Computed values

Compound; System; Functional; Remark; Lowest-formation-energy charge state with the Fermi level at the valence band edge of amorphous InGaZnO₄ [e]; q(EF = E_CBM), a-InGaZnO₄ [e]
O vacancy near the amorphous SiO₂/amorphous InGaZnO₄ interface (model 2); at a depth of 4.4 Å in amorphous SiO₂ from interface 1, 2-fold coordinated by Si; HISS; "one site in one model; shallow levels aren't counted; a nearby site is lower; a lower state of another sort isn't counted"; 2; 0.00